Formula & Symmetry & Method & Result \\
\hline
KICl2 & P63/mmc, #194 & PBEsol & C44 -0.05 GPa \\
BaSrPtGe & R3m, #160 & MACE-MPA-0 (machine-learned potential) & C44 2.84 GPa; isotropic Poisson ratio (VRH) 0.247 \\
IrTaO4 & I41md, #109 & SevenNet-l3i5 (machine-learned potential) & C44 68.02 GPa; isotropic Poisson ratio (VRH) 0.368; speed of sound (longitudinal, polycrystalline) 5.764 km/s; aggregate shear-wave velocity V_S 2.631 km/s; θ_D^el 389.1 K \\
Sc2PtAg & P4/mmm, #123 & HSE12s & C44 52.80 GPa; isotropic Poisson ratio (VRH) 0.334; speed of sound (longitudinal, polycrystalline) 4.245 km/s; aggregate shear-wave velocity V_S 2.122 km/s; θ_D^el 265.2 K \\
Hg2Mg4S3Se3 & P3m1, #156 & SevenNet-0 (machine-learned potential) & C44 13.73 GPa; isotropic Poisson ratio (VRH) 0.354; speed of sound (longitudinal, polycrystalline) 3.926 km/s; aggregate shear-wave velocity V_S 1.867 km/s; θ_D^el 210.1 K \\
NiAu2Zn & P4mm & PET-OMat-S (machine-learned potential) & C44 47.20 GPa; isotropic Poisson ratio (VRH) 0.418; speed of sound (longitudinal, polycrystalline) 3.410 km/s; aggregate shear-wave velocity V_S 1.282 km/s; θ_D^el 175.3 K \\
CdZn3O4 & P-4m2 & PET-OMat-S+D3(BJ) (machine-learned potential) & C44 41.59 GPa; isotropic Poisson ratio (VRH) 0.389; speed of sound (longitudinal, polycrystalline) 5.273 km/s; aggregate shear-wave velocity V_S 2.248 km/s; θ_D^el 320.7 K \\
BaAu2Sn & R-3m, #166 & SevenNet-0 (machine-learned potential) & C44 20.21 GPa; isotropic Poisson ratio (VRH) 0.368; speed of sound (longitudinal, polycrystalline) 2.774 km/s; aggregate shear-wave velocity V_S 1.268 km/s; θ_D^el 139.3 K \\
CdZn4S4Se & R3m, #160 & PET-OMAD-S (machine-learned potential) & C44 24.45 GPa; isotropic Poisson ratio (VRH) 0.317; speed of sound (longitudinal, polycrystalline) 4.790 km/s; aggregate shear-wave velocity V_S 2.478 km/s; θ_D^el 300.2 K \\
CaAg2Te2 & P-3m1, #164 & PET-OMAD-S+D3(BJ) (machine-learned potential) & C44 8.64 GPa; isotropic Poisson ratio (VRH) 0.388; speed of sound (longitudinal, polycrystalline) 3.290 km/s; aggregate shear-wave velocity V_S 1.406 km/s; θ_D^el 161.7 K \\
Hg3S2Se & R3m, #160 & PBEsol & C44 12.70 GPa; isotropic Poisson ratio (VRH) 0.378; speed of sound (longitudinal, polycrystalline) 3.139 km/s; aggregate shear-wave velocity V_S 1.389 km/s; θ_D^el 156.6 K \\
ZnMg4Se2Te3 & I-4m2, #119 & MACE-MPA-0 (machine-learned potential) & C44 22.20 GPa; isotropic Poisson ratio (VRH) 0.331; speed of sound (longitudinal, polycrystalline) 4.059 km/s; aggregate shear-wave velocity V_S 2.038 km/s; θ_D^el 218.1 K \\